hexagonal strontium cobalt germanide (SrCo3Ge2) [P63/mmc, #194] was studied in r²SCAN, where its average net Bader charge per Sr atom equals 1.34 e, its average net Bader charge per Co atom equals -0.05 e and its average net Bader charge per Ge atom equals -0.59 e.
Within r²SCAN+U, pyrophanite (MnTiO3) [R-3] is found to have an average net Bader charge per Mn atom of 1.57 e, an average net Bader charge per Ti atom of 2.35 e and an average net Bader charge per O atom of -1.31 e.